Computed values

## the gas-phase dissociative ionization e⁻ + AlHI2 → AlHI + I⁺ + 2 e⁻
PBE0-D3(BJ)//ωB97X-D3(BJ) results
remark: not checked against measurements
thermochemical onset at 0 K: 13.78 eV

## reaction FeOBr(g) + e⁻ → FeO⁺(g) + Br(g) + 2e⁻
B2GP-PLYP-D3(BJ)//ωB97X-D3(BJ) results
remark: not checked against measurements
thermochemical onset at 0 K: 12.00 eV

## the gas-phase dissociative electron attachment e⁻ + AlMe(tBu) → Al(tBu) + CH3⁻
ωB97M-V//ωB97X-D3(BJ) results
remark: not checked against measurements
thermochemical onset at 0 K: 1.76 eV

## the gas-phase dissociative ionization e⁻ + SiBr3 → SiBr2⁺ + Br + 2 e⁻
r2SCAN-D4//ωB97X-D3(BJ) results
remark: not checked against measurements
thermochemical onset at 0 K: 11.48 eV

## the gas-phase dissociative ionization e⁻ + Hdmap → dmap + H⁺ + 2 e⁻, parent molecule: 1-dimethylamino-2-propanol, dmap: 1-dimethylamino-2-propoxyl radical
B2GP-PLYP-D3(BJ)//ωB97X-D3(BJ) results
remark: this method's mean absolute error is over its lab check's limit
thermochemical onset at 0 K: 18.04 eV

## gas-phase dissociative ionization e⁻ + YMe2(OH) → YMe2 + OH⁺ + 2 e⁻
ωB97M-V//ωB97X-D3(BJ) results
remark: not checked against measurements
thermochemical onset at 0 K: 18.48 eV

## BCl2(AsH3)⁻ + Cl dissociation channel of electron attachment to an isolated BCl3(AsH3) molecule
r2SCAN-D4//ωB97X-D3(BJ) results
remark: not checked against measurements
thermochemical onset at 0 K: 3.42 eV

## PH(CF3) + H⁺ + 2e⁻ channel in the electron ionization of gas-phase PH2(CF3)
ωB97M-V//ωB97X-D3(BJ) results
remark: not checked against measurements
thermochemical onset at 0 K: 16.98 eV

## the gas-phase dissociative ionization e⁻ + AlMe(nBu) → AlMe⁺ + nBu + 2 e⁻
B2GP-PLYP-D3(BJ)//ωB97X-D3(BJ) results
remark: not checked against measurements
thermochemical onset at 0 K: 9.34 eV

## e + Ru(OAc)3 → OAc + Ru(OAc)2+ + 2e (dissociative ionization, gas phase)
ωB97M-V//ωB97X-D3(BJ) results
remark: not checked against measurements
thermochemical onset at 0 K: 11.36 eV

## gas-phase dissociative ionization e⁻ + MgH(NEtMe) → MgH⁺ + NEtMe + 2 e⁻
CCSD(T)//ωB97X-D3(BJ) results
remark: not checked against measurements
thermochemical onset at 0 K: 10.01 eV

## gas-phase ion-pair formation e⁻ + AlMe3(OMe2) → AlMe2(OMe2)⁺ + CH3⁻ + e⁻
CCSD(T)//ωB97X-D3(BJ) results
remark: not checked against measurements
thermochemical onset at 0 K: 8.31 eV

## Cl⁻ production by DEA to gas-phase TiCl2(NH3) with TiCl(NH3) as the neutral fragment
r2SCAN-D4//ωB97X-D3(BJ) results
remark: not checked against measurements; a ground state's spin is unsure
thermochemical onset at 0 K: 1.54 eV

## dissociative ionization of gaseous YF by electron impact to form Y⁺ + F + 2 e⁻
PBE0-D3(BJ)//ωB97X-D3(BJ) results
remark: not checked against measurements; a ground state's spin is unsure
thermochemical onset at 0 K: 12.94 eV

## gas-phase ion-pair formation e⁻ + ZnH(vinyl) → ZnH⁺ + C2H3⁻ + e⁻
CCSD(T)//ωB97X-D3(BJ) results
remark: not checked against measurements
thermochemical onset at 0 K: 10.74 eV

## gas-phase dissociative electron attachment e⁻ + GeMeI3 → GeI3 + CH3⁻
CCSD(T)//ωB97X-D3(BJ) results
remark: not checked against measurements
thermochemical onset at 0 K: 2.96 eV